{"compound": "cubic aluminum monophosphide", "system": "(110)-oriented surface, thickness t = 9.7 Å", "method": "DFT-PBE", "CBM depth below vacuum [eV]": 4.66}
{"compound": "Cd2SSe", "space_group": "Pmn2_1", "system": "(100)-oriented surface, thickness t = 8.3 Å", "method": "DFT-PBE", "CBM depth below vacuum [eV]": 4.10}